DFT results

With DFT (LDA), we obtain for W (Fd-3m) (+2.25% biaxial strain in the (001) plane, other dimensions held) an electronic density of states near the Fermi level (within about 0.2 eV) of 1.399 states/eV per atom, a ΔE vs. the undeformed cell of 29.90 meV per atom and a ⟨σ∥⟩ (tension positive) of 12.68 GPa.
Calculations on FeCo3Ni3 (R3m) with DFT-PBEsol yield an electronic density of states near the Fermi level (within about 0.2 eV) of 1.220 states/eV per atom, a DOS spin polarization near EF of -63.10 % and a highest spin moment of any atom of 2.242 μB.